[DFT-r2SCAN] Ni2B in I4/mcm, -2.4% uniaxial strain along [001]: a-axis lattice constant = 4.962 angstrom, unit-cell edge length c = 4.113 angstrom, D_calc = 8.410 g/cm3, average nearest-neighbor distance = 2.095 angstrom, shortest Ni–X distance (X in the first shell) = 2.115 angstrom, longest center-to-vertex distance in the Ni coordination polyhedron = 2.642 angstrom; vs experimental value: unstrained Ni2B (CuAl2 type, I4/mcm): a = 4.989, c = 4.246 Å (X-ray powder diffraction), density = 7.9 g/cm³